First-principles data

Bi₂TiMoO₈ (No. 5) was studied in DFT (PBE), where its computed band gap equals 1.82 eV.

Within DFT (PBEsol), In₃Li₅O₄ (No. 6) is found to have a volume of 14.3 Å³ per atom.